Simulation summary

With PBE+D3, we obtain for Ga3In3S2Se4 [Cm] an average electron effective mass of 0.11 m_e.

With r2SCAN+D3(BJ)-ATM, we obtain for a sheet of ordered ZrNCl0.75Br0.25 an average electron effective mass of 0.36 m_e.

As measured, Bi2Te3 (R-3m) has an electron mass of 0.58 m_e (tetradymite, density-of-states). With LDA, we obtain for rhombohedral bismuth telluride [R-3m] an average electron effective mass of 0.09 m_e.

With r2SCAN, we obtain for O6SnSr2Ti [P4/mmm] (remark: doubtful) an average electron effective mass of 1.92 m_e.

Calculations on a sheet of 2H-tungsten ditelluride [P63/mmc] (N = 4 layers) with LDA (remark: doubtful) yield an average electron effective mass of 0.45 m_e.

With LDA, we obtain for a sheet of ordered InSe0.5S0.5 [R3m] (number of layers: 1) an average electron effective mass of 0.20 m_e.

Calculations on Si3Ge3N8 [R-3m] with revPBE yield an average electron effective mass of 0.33 m_e.

Calculations on a sheet of HgSbSe3 with GLLB-SC yield an average electron effective mass of 0.18 m_e.

Calculations on Pb4Sn2SeSTe4 [Cm] with PBEsol (remark: doubtful: the gap is so narrow that the bands may be inverted) yield an average electron effective mass of 0.13 m_e.

Calculations on BiSbI6 [P312] with r2SCAN+D3(BJ) yield an average electron effective mass of 0.40 m_e.

With PBE+D3(BJ), we obtain for a sheet of ordered CdI1.5Cl0.5 [R-3m] (N = 3 layers) an average electron effective mass of 0.43 m_e.

With PBE, we obtain for Ge5Si6Sn [P31m] an average electron effective mass of 0.12 m_e.

With PBE+D3(BJ), we obtain for Ga5InSe6 [Cm] an average electron effective mass of 0.10 m_e.

Calculations on LiAsSe2 [C2/m] with r2SCAN yield an average electron effective mass of 0.25 m_e.

Calculations on 2H-SSeW with LDA yield an average electron effective mass of 0.45 m_e.

With GLLB-SC, we obtain for a sheet of WSeTe [Pnnm] (1 layer) an average electron effective mass of 0.34 m_e.

With PBE+D3(BJ), we obtain for ordered W0.75Mo0.25O2 [Imm2] an average electron effective mass of 0.65 m_e.

With PBEsol, we obtain for Ca6Ge2OS [C2/m] an average electron effective mass of 0.21 m_e.

Calculations on ordered Hf0.2Zr0.8O2 [I4/m] with PBE yield an average electron effective mass of 0.77 m_e.

Calculations on a sheet of rhombohedral bismuth selenide [R-3m] (N = 2 layers) with rev-vdW-DF2 yield an average electron effective mass of 0.10 m_e.

With r2SCAN+D3(BJ), we obtain for BiSbSeTe2 [P2/m] an average electron effective mass of 0.10 m_e.

With PBEsol, we obtain for LiPbOI [C2/m] an average electron effective mass of 0.49 m_e.

With PBEsol, we obtain for O6PbSrTiZr [Pmm2] (remark: doubtful) an average electron effective mass of 0.75 m_e.

With r2SCAN, we obtain for SnPb5O8 [P42212] an average electron effective mass of 0.39 m_e.